## A-lanthanum oxide, substitutional Y on the La site next to substitutional Y on the La site, charge -1, spin 1/2, about C1 symmetry
r2SCAN on HSE06 geometries results
remark: the defect's images may have set the spin's place
net spin on all the La atoms: 0.50 electrons
net spin on all the O atoms: 0.46 electrons
net spin on all the Y atoms: 0.04 electrons